low-cristobalite SiO2(101) (single-silanol coverage: 4.9 nm⁻²), band of the bend of OH bonded to Si (mixed with the Si-O stretch of OH bonded to Si; motion of the slab's own bonds; the higher in wavenumber of 2 such; one mode per cell) at the reacting site before the step O-HfCl3* + O → O-HfOCl2* + Cl (earlier: HfCl4 binds at O-H and loses Cl as HCl), computational cell 1.6 nm² in area / r²SCAN+rVV10 (remark: not checked against measurements) / infrared intensity (per cell, field normal to the surface): 3.9 km/mol
the gas-phase protolysis MoO2F2 + H2O2 → MoO2(OOH)F + HF / ωB97M-V//ωB97X-D3(BJ) (remark: this method missed its lab check on activation energies) / activation enthalpy at 298 K (from separated reactants, singlet path): 24.5 kJ/mol
4H-SiC, Tc atom occupying a Si lattice site (TcSi), 4H polytype, charge 0, spin 1/2, on the quasi-cubic site of Si, about C1 symmetry, nucleus: Tc with 4 C at 1.97 to 2.04 Å, part of the defect and with the most spin / DD-PBE0 on HSE06 geometries / net spin on the atom (in its Voronoi cell): 0.800 electrons
monoclinic HfO2 (space group P21/c), C on O's site next to Ta on Hf's site, charge +2, spin 1/2, on the O site with 3 Hf at a mean 2.08 Å, about C1 symmetry, nucleus: Hf with 6 O at 2.06 to 2.24 Å and 1 C at 2.28 Å, 2.28 Å from the atom with the most spin / DD-PBE0 on HSE06 geometries (remark: hardly checked against measurements for such a metal; the isotropic part lacks core polarization) / isotropic ¹⁷⁷Hf hyperfine coupling a: -13.1 MHz / axial ¹⁷⁷Hf hyperfine coupling b (A∥ = a + 2b): 0.90 MHz
amorphous InGaZnO4 with a low mass density of 4.75 g cm⁻³, Ga atom (neighbours O at 1.79, 1.83, 1.89 and 1.94 Å; nearest metal Zn at 2.89 Å; 6.19 Å from the defect) at an O vacancy holding one H (charge 0; as H on metal; the missing O was bonded to 1 Ga and 2 Zn; nearest metals Ga at 1.7 Å, Zn at 2.8 Å, Zn at 2.8 Å, In at 3.0 Å and In at 3.6 Å) / LAK on r²SCAN geometries (remark: not checked against measurements; a learned potential made the glass; the isotropic part lacks core polarization; this form is never the stable one in HSE06) / isotropic ⁶⁹Ga hyperfine coupling: 87.7 MHz / principal ⁶⁹Ga hyperfine value (smallest in size): 84.2 MHz / principal ⁶⁹Ga hyperfine value (middle in size): 85.0 MHz / principal ⁶⁹Ga hyperfine value (largest in size): 93.7 MHz
isolated AlN(10-10) slab of 6 cation planes built from the P6_3mc wurtzite phase, bare 3×2 supercell of 92 Å² with 1 Sc substituting for Al, dopants in cation layer 2 from the surface / r²SCAN+rVV10 (remark: this method missed its lab check) / segregation energy from the film's middle (negative if favorable): -0.143 eV per Sc
12.5 O per nm² adsorbed on Ge(100)-(2×1) with both atoms of every dimer singly capped by Cl, reaction 1/2 O2(g) → O(surface), periodic surface cell, 1.28 nm² in area / RPBE//r²SCAN+rVV10 (remark: r2SCAN+rVV10 missed its lab check on metals; a rebuilt layer, which a real surface needn't reach) / mean reaction energy (from zero up to this coverage): -2.06 eV / mean reaction energy (from 6.2 per nm² up to this coverage): -2.17 eV
Ta(CH3)2(NH)Cl2* → Ta(CH3)2Cl2* + NH* on the N-terminated ε-TaN(10-11) surface / r²SCAN+rVV10//rev-vdW-DF2 (remark: this method puts whole depositions too far uphill) / reaction energy (each species adsorbed separately): -0.47 eV
amorphous In-Ga oxide (In:Ga = 1:5), O atom (neighbours Ga at 1.83 Å (which has 4 O), Ga at 1.87 Å (4 O), Ga at 1.87 Å (4 O)), defect-free, quenched sample 8, 1 eV broadening, energy scale calibrated to ZnO's measured peak / r²SCAN with a full core hole (remark: such values missed their lab check; a learned potential made the glass) / onset of the O K-edge absorption (where the cross-section reaches 0.25 Mb): 532.96 eV / centroid of the O K-edge absorption (over 528 to 548 eV): 538.96 eV / peak energy of the O K-edge absorption (the only peak): 536.7 eV
amorphous Ga-Zn oxide (Ga:Zn = 1:5), O atom (bonded to 1 Ga and 3 Zn at 1.87 to 2.09 Å) (the lower in coupling of 2 such), defect-free, quenched sample 4 / r²SCAN (remark: such values missed their lab check; a learned potential made the glass) / quadrupole coupling C_Q of ¹⁷O: 2.22 MHz / field-gradient asymmetry η: 0.65
cubic AlAs, Ti atom occupying an Al lattice site (TiAl), most stable configuration of each charge state / HSE (remark: not checked against measurements) / relaxation volume (charge 0): 5.9 Å³ / slope of the formation energy with tensile biaxial strain in the (001) plane (charge 0, minimum over orientations): -38 meV/% / slope of the formation energy with tensile biaxial strain in the (001) plane (charge 0, maximum over orientations): -11 meV/% / slope of the formation energy with tensile strain under uniaxial stress along [110] (charge 0, minimum over orientations): -19 meV/% / slope of the formation energy with tensile strain under uniaxial stress along [110] (charge 0, maximum over orientations): -6 meV/%
amorphous In-Ga-Zn oxide (In:Ga:Zn = 3:2:1), O atom (neighbours Ga at 1.92 Å (which has 5 O), In at 2.09 Å (5 O), In at 2.16 Å (6 O), In at 2.47 Å (5 O); 3.69 Å from the defect) at an O vacancy (charge +2; the missing O was bonded to 2 In and 2 Ga; nearest metals In at 2.2 Å, Ga at 2.2 Å, Ga at 2.3 Å, In at 2.4 Å and In at 3.0 Å), 1 eV broadening, energy scale calibrated to ZnO's measured peak / r²SCAN with a full core hole (remark: not checked against measurements; a learned potential made the glass; includes a lasting rearrangement of the glass) / peak cross-section of the O K-edge absorption (1st of 5 peaks): 0.64 Mb / peak cross-section of the O K-edge absorption (2nd of 5 peaks): 0.99 Mb / peak cross-section of the O K-edge absorption (3rd of 5 peaks): 1.05 Mb / peak cross-section of the O K-edge absorption (4th of 5 peaks): 0.32 Mb / peak cross-section of the O K-edge absorption (5th of 5 peaks): 0.39 Mb
amorphous In-Zn oxide (In:Zn = 1:3), O atom (bonded to 4 Zn; 3.26 Å from the defect) at an O vacancy holding one H (charge +1; as H on metal; the missing O was bonded to 2 In and 2 Zn; nearest metals Zn at 1.9 Å, Zn at 2.2 Å, In at 2.4 Å, In at 2.4 Å and Zn at 3.1 Å) / LAK on r²SCAN geometries (remark: such values missed their lab check; a learned potential made the glass) / quadrupole coupling C_Q of ¹⁷O: -1.56 MHz
defect complex of N_O and H near the interface of amorphous Al2O3 on amorphous InGaZnO4, depth in a-InGaZnO4 = 0.6 Å, relative to interface 2 / HSE (remark: one site in one model; the passivant doesn't stay bonded at the defect; not checked against measurements) / binding energy (positive if bound) relative to a free H atom (charge +1 before and after): 3.28 eV
near-interface N dangling bond back-bonded to three Ga for Si3N4 on polar GaN faces, in the GaN, 1.0 Å away from interface 2 with Si3N4, nitrogen face (000-1) / HSE (remark: one site in one model; a metastable level; the defect moves or rebonds away from this site; a nearby site is lower; a lower state of another sort isn't counted; involves a charge at which the stack's own anions bond to each other; this method failed its lab check on Si and SiC) / transition level above valence band of GaN (+1/0): 1.91 eV / transition level below conduction band of GaN (+1/0): 1.30 eV / transition level above valence band of amorphous Si3N4 (+1/0): 1.63 eV / transition level below conduction band of amorphous Si3N4 (+1/0): 2.82 eV
bare Ir(111), band of the Ru-O stretch of O bonded to Ru (one mode per cell) at the reacting site after the step RuO4 → RuO3* + O*, 1.0 nm² cell / GGA-PBEsol (remark: such values missed their lab check in r2SCAN+rVV10; the product may have lower forms) / harmonic wavenumber: 954 cm-1
wurtzite AlN (space group P63mc), Ge on Al's site next to a vacancy of N, net spin 1 μB at charge -1 and 0 μB at charge -2, in a metastable form at charge -2 / DD-r²SCAN (remark: one charge is never the lowest (negative U)) / mass-weighted displacement ΔQ between the charge states (-1/-2): 3.38 amu^½ Å / largest displacement of an atom between the charge states (-1/-2): 0.30 Å
amorphous SiO2 film with TiN(001) top and bottom electrodes and 1.7 × 10¹⁴ cm⁻² of extra oxygen, N atom (bonded to 5 Ti at 2.04 to 2.22 Å; 3.7 Å from the defect's centre; in the electrode's outer plane) at La on Si's site (2.9 Å into the amorphous SiO2 from the electrode's outer plane) in a stack / PBEsol ΔSCF on r²SCAN geometries (remark: atoms' shifts narrowly missed their lab check; one small model of the interface; atoms move off their sites) / core-level N 1s binding-energy shift (relative to the same atom without the defect): -0.61 eV / initial-state part of the N 1s shift (relative to the same atom without the defect): -0.19 eV / final-state (screening) part of the N 1s shift (relative to the same atom without the defect): -0.42 eV
Hf (space group #194), In in solid solution / RPBE on r²SCAN geometries (remark: the same calculation in r2SCAN missed its lab check on differences between solutes) / equilibrium activation energy of diffusion by vacancies, from its most stable site: 3.05 eV
heavily doped GaSb (F-43m) with 1.56% substitution of Sb by O ([O] = 2.7×10²⁰ cm⁻³), periodic neutral dopants, r2SCAN+rVV10 lattice of the undoped material, dopant site symmetry 3m, SOC not included / LAK on r²SCAN geometries (remark: not checked against measurements; another form is close in energy, and other methods may prefer it) / shift of the valence band edge on doping (aligned at the host's cores): -0.047 eV / spectral weight kept by the valence band edge: 92 % / share of the valence band edge on O: 0.4 %
amorphous In-Ga-O with In:Ga = 3:1, O atom (bonded to 3 In; 3.99 Å from the defect) at an O vacancy (charge +2; the missing O was bonded to 3 In and 1 Ga; nearest metals In at 2.2 Å, Ga at 2.2 Å, In at 2.3 Å, In at 2.5 Å and In at 3.3 Å) / HSE06 on r²SCAN geometries (remark: such values missed their lab check; a learned potential made the glass; the structure isn't a minimum in HSE06) / quadrupole coupling C_Q of ¹⁷O: 5.35 MHz
zinc-blende GaAs (space group #216), Pd atom occupying a Ga lattice site (PdGa), net magnetization 2 μB (q = -1), 1 μB (q = -2) / DD-r²SCAN (remark: the spin is unsure; such barriers missed their lab check, and real ones can be far lower) / Marcus capture barrier (electron capture at charge -1): 0.01 eV / Marcus capture barrier (hole capture at charge -2): 1.67 eV
amorphous In-Ga oxide (In:Ga = 1:2), Ga atom (bonded to 5 O; 3.29 Å from the defect) at interstitial H (charge -1; as H on metal; nearest metals Ga at 1.7 Å, In at 1.9 Å, Ga at 3.0 Å, Ga at 3.3 Å and In at 3.3 Å) / LAK on r²SCAN geometries (remark: such values missed their lab check; a learned potential made the glass; usually not the lowest form at this charge) / quadrupole coupling C_Q of ⁷¹Ga: 19.3 MHz
interstitially incorporated Sb in amorphous AlN, charge -1 e, most stable site in each amorphous cell, cell-averaged / r²SCAN (remark: this method missed its lab check; a learned potential made the glass) / distance from Sb to its nearest atom: 2.15 Å